Calculated properties

crystal; system; method; r(B–C) for the bond made in the reaction [Å]; Mayer bond order of the B–C bond formed in the reaction
the product complex of the gas-phase ligand exchange Ru(C2H5)Cp(CO)2 + BCl3 → RuCpCl(CO)2 + BCl2CH2CH3; singlet; ωB97X-D3(BJ); 1.59; 1.13